Calculated properties

bare (010) surface of NiSi (space group Pnma, b < a and b < c), Ti atom (bonded to 4 O, and to 2 Ni of the surface) of intact adsorbed Ti(OMe)4, coverage 0.89 per nm² / PBEsol ΔSCF on r2SCAN+rVV10 geometries (remark: its lab check passed, but had no case like this; the thin slab distorts; the surface is metastable, as it has a lower form; partly dissociated, with a bond stretched by over 18%; its calibration, in a metal, may not carry over; less sure for a transition metal in a compound) / Ti 2p3/2 BE (vs. EF, one-point calibration to experiment) 455.40 eV
ZrB2 (space group P6/mmm), interstitial Mg / RPBE on r2SCAN geometries (remark: not checked against measurements; may not be converged with the cell's size; it pushes an atom of B off its site) / heat of solution of Mg from bulk magnesium 9.92 eV
α-Al2O3, substitutional carbon impurity at the oxygen site, net spin 1 μB at charge +3 and 0 μB at charge +2 / HISS (remark: it has rearranged away from the named sites; such values missed their lab check) / vertical emission energy for radiative capture of an electron by the defect in charge state +3 4.62 eV / vertical excitation energy from the defect level to the CBM, initial charge state +2 8.29 eV / photon energy of vertical emission on hole capture at charge +2, if radiative 1.15 eV / vertical optical ionization energy, hole to the valence band, initial charge state +3 4.83 eV
surface reaction Al(CH3)3(a) → Al(CH3)2(a) + CH3(a) on Al-terminated RuAl(100) with F preadsorbed at 14.9 atoms nm⁻², 1.07 nm² cell / harmonic transition-state theory on rev-vdW-DF2 (remark: this method missed its lab check on clean surfaces' barriers; the surface itself rearranges) / lg(k_fwd/s⁻¹) at 200 °C 5.3 / lg(k_fwd/s⁻¹) at 300 °C 6.3 / lg(k_fwd/s⁻¹) at 400 °C 7.0 / log10 of the reverse rate coefficient in s⁻¹ per surface site at 300 °C, for unit coverages of the reacting species 3.0